{"compound": "elementary step HCOOH* → COOH* + H* over Ru(0001) in the presence of 1.3 adsorbed PhEt molecules per nm²", "system": "1.59 nm² cell, PhEt: ethylbenzene", "method": "optB88-vdW//rev-vdW-DF2", "remark": "the same calculation in rev-vdW-DF2 missed its lab check on clean surfaces' barriers; any barrier to entering the layer is left out", "energy of the activated complex relative to the reactant in the gas phase [eV]": -0.44}
{"compound": "dissociation of SiI3N(C(CH3)(NCH3))(CH3)* into SiI2N(C(CH3)(NCH3))(CH3)* and I* on Si-terminated CoSi2(111)", "method": "rev-vdW-DF2", "remark": "this method missed its lab check", "energy of the activated complex relative to the reactant in the gas phase [eV]": -0.52}
{"compound": "SiCl3I* → SiCl3* + I* on the Si-terminated Mo3Si(110) surface", "method": "optB88-vdW//rev-vdW-DF2", "remark": "the same calculation in rev-vdW-DF2 missed its lab check; DFT didn't follow the whole path", "energy of the activated complex relative to the reactant in the gas phase [eV]": -0.67}
{"compound": "the reaction vtms* → Si(CH3)3* + CH2CH* on Cu(111)", "system": "vtms: vinyltrimethylsilane, SiC5H12", "method": "RPBE//rev-vdW-DF2", "energy of the activated complex relative to the reactant in the gas phase [eV]": 1.79}
{"compound": "the reaction Ni(CH2CHCH2)2* → Ni(CH2CHCH2)(CH2CHCH)* + H* on Al/Ni-terminated NiAl(110)", "method": "RPBE//rev-vdW-DF2", "energy of the activated complex relative to the reactant in the gas phase [eV]": 1.31}
{"compound": "the reaction WO2* → WO* + O* on Si-terminated tetragonal WSi2(112)", "method": "RPBE//rev-vdW-DF2", "energy of the activated complex relative to the reactant in the gas phase [eV]": -3.53}
{"compound": "N2H4* decomposition to 2 NH2* on the (110) surface of molybdenum already carrying 2.3 cyclopentadienyl (Cp) groups per square nanometer", "system": "in-plane cell area 1.75 nm²", "method": "optB88-vdW//rev-vdW-DF2", "remark": "the same calculation in rev-vdW-DF2 missed its lab check on clean surfaces' barriers; any barrier to entering the layer is left out", "energy of the activated complex relative to the reactant in the gas phase [eV]": -1.10}
{"compound": "MoSi2(112) surface reaction Si3H8* → SiH3SiHSiH3* + H* (tetragonal structure, Si-terminated slab, 16.9 at./nm² of preadsorbed Si)", "system": "in-plane cell area 1.24 nm²", "method": "rev-vdW-DF2", "remark": "this method missed its lab check on clean surfaces' barriers; the layer has a lower arrangement that the search missed; the surface itself rearranges; counts from the reactant's rearranged layer", "energy of the activated complex relative to the reactant in the gas phase [eV]": -0.27}
{"compound": "reaction Ir(EtCp)(cod)* → Ir(cyclo[CCH2CH2CHCHCH2CH2CH])(EtCp)* + H* on Ir(111) precovered with 0.6 (EtCp) per nm²", "system": "1.61 nm² cell, cod: 1,5-cyclooctadiene", "method": "RPBE//rev-vdW-DF2", "remark": "any barrier to entering the layer is left out", "energy of the activated complex relative to the reactant in the gas phase [eV]": 1.64}
{"compound": "elementary step CH3CH2CH2CH3* + * → CH3CH2CH2CH2* + H* on C54-TiSi2(111) with Si termination", "method": "RPBE//rev-vdW-DF2", "energy of the activated complex relative to the reactant in the gas phase [eV]": 1.98}
{"compound": "reaction Rh(acac)(CO)2* → Rh(CH3C(O)CHC(CH2)O)(CO)2* + H* on Rh(111) precovered with 5.1 O per nm²", "system": "1.57 nm² cell, acac: acetylacetonate", "method": "RPBE//rev-vdW-DF2", "energy of the activated complex relative to the reactant in the gas phase [eV]": 0.83, "ΔETS relative to the clean surface (gas-phase reference for both) [eV]": 1.08}
{"compound": "CuAl2(001) surface reaction Al(CH3)2Cl* → Al(CH3)2* + Cl* (θ phase, Al-terminated slab, 10.9 at./nm² of preadsorbed N)", "system": "in-plane cell area 1.46 nm²", "method": "RPBE//rev-vdW-DF2", "remark": "the surface itself rearranges; may include a further rebuilding of the surface; any barrier to entering the layer is left out", "energy of the activated complex relative to the reactant in the gas phase [eV]": -0.45}
{"compound": "reaction Al(CH3)2Cl* → Al(CH3)Cl* + CH3* on Al/Co-terminated CoAl(110) precovered with 1.9 (EtCp) per nm²", "system": "in-plane cell area 1.6 nm²", "method": "r²SCAN+rVV10//rev-vdW-DF2", "remark": "the same calculation in rev-vdW-DF2 missed its lab check on clean surfaces' barriers; the slab's lower magnetic state isn't used", "energy of the activated complex relative to the reactant in the gas phase [eV]": -1.54}
{"compound": "bond scission of adsorbed SiCl3N(CH3)2 that gives N(CH3)2* and SiCl3* on the Si-terminated (110) surface of Mo5Si3", "method": "RPBE//rev-vdW-DF2", "remark": "only an estimate, as no saddle converged; further bonds break past the saddle", "energy of the activated complex relative to the reactant in the gas phase [eV]": 1.37}
{"compound": "Me-amd loss from adsorbed Al(Me-amd)I2, giving AlI2* + Me-amd*, on Al/Sc-terminated Al3Sc(111)", "system": "Me-amd: N,N'-dimethylacetamidinate", "method": "rev-vdW-DF2", "remark": "this method missed its lab check; DFT didn't follow the whole path", "energy of the activated complex relative to the reactant in the gas phase [eV]": -1.20}
{"compound": "the reaction SiH3F* → SiH2F* + H* on Si/Ti-terminated Ti5Si3(0001)", "method": "optB88-vdW//rev-vdW-DF2", "remark": "the same calculation in rev-vdW-DF2 missed its lab check; the saddle has no imaginary mode on a rigid slab; the program warned about an electronic state; the barrier may be too low, as DFT didn't follow the whole path; it probably has a faster way to split; the saddle is mainly another motion than the bond's breaking", "energy of the activated complex relative to the reactant in the gas phase [eV]": -1.90}
{"compound": "reaction Ru(tmm)(CO)3* → Ru(CH2C(CH)CH2)(CO)3* + H* on Al-terminated RuAl(100) precovered with 1.9 tmm per nm²", "system": "1.61 nm² cell, tmm: trimethylenemethane", "method": "optB88-vdW//rev-vdW-DF2", "remark": "the same calculation in rev-vdW-DF2 missed its lab check on clean surfaces' barriers; any barrier to entering the layer is left out", "energy of the activated complex relative to the reactant in the gas phase [eV]": -0.53}
{"compound": "elementary step cyclo[CH2CH2CH2CH2CHCH]* → cyclo[CH2CH2CH2CHCHCH]* + H* on the N/Ti-terminated TiN(100) surface", "method": "RPBE//rev-vdW-DF2", "energy of the activated complex relative to the reactant in the gas phase [eV]": 1.87}
{"compound": "surface reaction SiCl2I2(a) → SiCl2I(a) + I(a) on the Si termination of TiSi(210) (unit cell axes b < c < a)", "method": "RPBE//rev-vdW-DF2", "remark": "the barrier may be too low, as DFT didn't follow the whole path; it probably has a faster way to split; the top lies below the separated reactants or products", "energy of the activated complex relative to the reactant in the gas phase [eV]": -0.53}
{"compound": "SiH3OC(CH3)(CHC(CH3)(O))* → acac* + SiH3* on the Ru/Si-terminated (110) surface of CsCl-type RuSi", "system": "acac: acetylacetonate", "method": "RPBE//rev-vdW-DF2", "remark": "it probably has a faster way to split", "energy of the activated complex relative to the reactant in the gas phase [eV]": 0.72}
{"compound": "SiI3CH3* → SiI2CH3* + I* on the Si-terminated NbSi2(10-12) surface", "method": "RPBE//rev-vdW-DF2", "energy of the activated complex relative to the reactant in the gas phase [eV]": 0.68}
{"compound": "Si3H8* ⟶ SiH3SiH2SiH2* + H* at the Si-terminated (011) facet of PtSi (lattice constants b < a < c)", "method": "RPBE//rev-vdW-DF2", "energy of the activated complex relative to the reactant in the gas phase [eV]": 0.72}